Calculations on the reaction Hf(NMe2)4 → HfC8H24N4(H)* (in which the surface's O-H bond parts, with what it took from the surface in brackets; Hf(NMe2)4 = tetrakis(dimethylamido)hafnium) at a full inhibitor layer of FC6H4NH2 (bound by FC6H4NH2 + OH* → C6H5NF* + H2O; 3.3 per nm²), less one molecule per cell, on amorphous HfO$_2$ surface bearing 6.7 OH groups per nm² (1.19 nm² cell) with optB88-vdW//r²SCAN+rVV10 (remark: not checked against measurements; one patch of a glass that a learned potential made) yield a reaction energy from the separated reactants to the adsorbed products of -1.75 eV.